First-principles data

CaNb2Ru3 in P4/mmm, W substituting for Nb, 1 in 8 / hybrid DFT (HSE06) / substitution energy: 1.57 eV
hexagonal C2 Ta3 Zn1 in P6$_{3}$/mmc, nitrogen replacing carbon, 1 of 16 replaced / DFT (LDA) (remark: doubtful: it includes the strain energy of another functional's geometry) / substitution energy: -1.26 eV
triclinic Ge1 Pd4 Pt2 Si2 in P1, copper replacing platinum (3-fold site), 1 of 6 replaced / DFT (r2SCAN) / substitution energy: 0.78 eV
Ti5NbC3 in C2/m, Ag substituting for Ti (site 2 of 4), 1 in 20 / PET-OMat-S (machine-learned potential) / substitution energy: 3.29 eV
tetragonal Ag6 In1 Sb1 in P4/mmm, gold replacing silver (next to 8 Ag, 2 In and 2 Sb), 1 of 24 replaced / SOGGA11 (remark: doubtful: it includes the strain energy of another functional's geometry) / substitution energy: -0.12 eV
hexagonal B1 La1 Ni4 in P6/mmm, gallium replacing boron, 1 of 6 replaced / PET-OMAD-S (machine-learned potential) / substitution energy: 0.97 eV
tetragonal Ba1 La1 O1 in P4/nmm, carbon replacing oxygen, 1 of 8 replaced / r2SCAN+rVV10 / substitution energy: 6.02 eV
NiAs-type AlAs in P6$_{3}$/mmc, gallium replacing aluminum, 1 of 24 replaced / r2SCAN-L (remark: doubtful: it includes the strain energy of another functional's geometry) / substitution energy: 0.75 eV
rhombohedral Ag5 Al3 in R3m, gallium replacing aluminum (site 1 of 3), 1 of 12 replaced / AM05 (remark: doubtful: it includes the strain energy of another functional's geometry) / substitution energy: 0.05 eV
orthorhombic BeSiN$_{2}$ in Pna2$_{1}$, vanadium replacing silicon, 1 of 8 replaced / SevenNet-0 (machine-learned potential) / substitution energy: 1.96 eV
CoPtF6 in R-3, Cr substituting for Co, 1 in 4 / DFT (r2SCAN) / substitution energy: -2.12 eV
tetragonal Hf4 N5 in I4/m, phosphorus replacing nitrogen (4-fold site), 1 of 20 replaced / PET-OMat-S (machine-learned potential) / substitution energy: 2.46 eV
ramsdellite-type TiO$_{2}$, lithium replacing titanium, 1 of 8 replaced / DFT (r2SCAN) / substitution energy: 9.99 eV
tetragonal Ag1 Mg2 Pt9 in P4/mmm, lithium replacing magnesium, 1 of 4 replaced / DFT (r2SCAN) / substitution energy: 0.81 eV
TaReS4 in P-1, Br substituting for S (site 3 of 4), 1 in 24 / optB88-vdW (remark: doubtful: it includes the strain energy of another functional's geometry) / substitution energy: 0.14 eV
tetragonal Cu2 Ge1 Mg1 Te4 in I$\bar{4}$2m, mercury replacing copper, 1 of 10 replaced / AM05 (remark: doubtful: it includes the strain energy of another functional's geometry) / substitution energy: 0.16 eV
tetragonal ordered Hf$_{0.5}$Zr$_{0.5}$CuSn$_{2}$ in P4mm, scandium replacing zirconium, 1 of 4 replaced / SOGGA / substitution energy: -0.08 eV
LaIrSiN in P4/nmm, O substituting for N, 1 in 8 / DFT (r2SCAN) / substitution energy: -2.57 eV
Cu3PSe4 in Pmn21, C substituting for Se (site 2 of 3), 1 in 16 / MS-B86bl (remark: doubtful: it includes the strain energy of another functional's geometry) / substitution energy: 2.43 eV
C15 TiCo2 in Fd-3m, Rh substituting for Ti, 1 in 8 / DFT (r2SCAN) / substitution energy: 0.31 eV
beta-Ge$_{3}$N$_{4}$ in P6$_{3}$/m, scandium replacing germanium, 1 of 12 replaced / MACE-MPA-0+D3(BJ) (machine-learned potential) / substitution energy: -1.79 eV
rhombohedral B1 Br2 K1 O3 Zn2 in R32, cadmium replacing zinc, 1 of 14 replaced / DFT (r2SCAN) / substitution energy: 0.79 eV
Al7PAs6 in Cm, Si substituting for P, 1 in 5 / DFT (r2SCAN) / substitution energy: 2.82 eV
monoclinic Al3 Ni2 Ru2 Ti1 in Cm, scandium replacing titanium, 1 of 4 replaced / hybrid DFT (HSE06) / substitution energy: 0.08 eV